{"formula": "Ni7Mg24LiO32", "sg": "P4/mmm, #123", "xc": "r2SCAN+U", "ρ_calc [g/cm³]": 4.27, "energy relative to competing phases [meV atom⁻¹]": 4}